Simulation summary

r²SCAN+rVV10 run on pseudomorphic Ti on bare TiN(111), ending in Ti, coverage of 1 monolayer (remark: the slab's magnetism may be an artefact) finished: electron work function = 4.05 eV, d_min(first layer–Ti_sub) = 2.86 Å, magnitude of the topmost atomic layer's Hirshfeld magnetic moment per atom (spin only) = 1.58 Bohr magnetons, ε_d − E_F (top layer) = 1.26 eV